Y2Zr4Zn3N3 in C2/c by DFT (r2SCAN) -> Zr–N nearest-neighbor distance 2.22 Å, Y–N nearest-neighbor distance 2.48 Å, Zn–Zn nearest-neighbor distance 2.86 Å
HfSbS in C2/m, No. 12 by DFT (r2SCAN) -> Hf–S nearest-neighbor distance 2.53 Å, Hf–Sb nearest-neighbor distance 3.01 Å
apatite-type barium bromide phosphate by DFT (r2SCAN) -> P–O nearest-neighbor distance 1.54 Å, Ba–O nearest-neighbor distance 2.58 Å, Ba–Br nearest-neighbor distance 3.32 Å
ScNi₂RuB in P4/mmm, No. 123 by DFT (r2SCAN) -> Ni–B nearest-neighbor distance 1.94 Å, Ru–B nearest-neighbor distance 2.04 Å, Sc–Ru nearest-neighbor distance 2.74 Å
LiCoMnO₄ in Imma, No. 74 by r²SCAN+U -> Mn–O nearest-neighbor distance 1.89 Å, Co–O nearest-neighbor distance 1.91 Å, Li–O nearest-neighbor distance 1.92 Å
Ni₅Sn in C2/m, No. 12 by DFT (r2SCAN) -> Ni–Ni nearest-neighbor distance 2.43 Å, Ni–Sn nearest-neighbor distance 2.56 Å
Cs2NpB2O7 in C2/c by r²SCAN+U -> B–O nearest-neighbor distance 1.35 Å, Np–O nearest-neighbor distance 1.82 Å, Cs–O nearest-neighbor distance 3.00 Å
C₈H₂₄Cl₄N₂Pb in Cmc2₁, No. 36 by r²SCAN+rVV10 -> N–H nearest-neighbor distance 1.02 Å, H–C nearest-neighbor distance 1.09 Å, H–Cl nearest-neighbor distance 2.15 Å, Pb–Cl nearest-neighbor distance 2.83 Å